Computed values

According to AMSET without the carriers' screening of phonons (r2SCAN's bands fitted to HSE06's, with spin-orbit coupling), ZnSb2 (P21/c) (temperature: 300, bands: hse06, carriers: holes, doping: 19) has a Seebeck coefficient with 10¹⁹ holes per cm³ at 300 K by AMSET of 258 μV/K, a peak power factor with holes at 300 K by AMSET of 31.4 μW/(cm K²), a peak power factor with holes at 300 K by AMSET along the best axis of 71.7 μW/(cm K²), a ratio of the best axis's peak power factor with holes at 300 K by AMSET to the worst axis's at that doping of 39.8 and a peak figure of merit with holes at 300 K for an assumed lattice of 0.71.